Q: What does r2SCAN meta-GGA give for a sheet of Hf2ZrSe2S4 (remark: doubtful: it includes the strain energy of another functional's geometry)?
A: The energy of mixing from Hf2ZrSe6 and Hf2ZrS6 as such sheets is 0.186 meV/atom.

Task: estimate the r2SCAN meta-GGA result for a sheet of Hf2ZrSe3S3 (remark: doubtful: the cell and its end members may not have kept one structure).
Answer: energy of mixing from Hf2ZrSe6 and Hf2ZrS6 as such sheets -0.235 meV/atom